## thermal ALD of rhodium on Rh(100) with [RhCl(CO)2]2 as the precursor and Si2H6 as the co-reactant, doses: 10 Pa for 2 s then 100 Pa for 10 s, with 5 s purges
a mean-field microkinetic model on rev-vdW-DF2 (worse than guessing on published processes) results
remark: this model missed its lab check; the model has no sink for the precursor's carbon, so any that stays limits growth; some by-products' volatility is assumed; by-products leave only because the model's crowding weakens their binding; unlimited, CVD-like growth from an endless supply of gas, with solid Rh2Si favoured; growth counts as unlimited only by its amount, and may be saturated
net GPC (Rh, 200 °C): 32 atoms/nm²